compound & symmetry & system & theory & result \\
\hline
HfZr2PbO8 & I-42m & at 7.5 GPa & r2SCANh & calculated smallest direct gap 3.595 eV \\
MgAl2O4 spinel & Fd-3m & -1.6% biaxial strain in the (111) plane & r2SCAN & energy relative to the unstrained cell 7.486 meV/atom; mean in-plane stress, positive in tension -7.805 GPa \\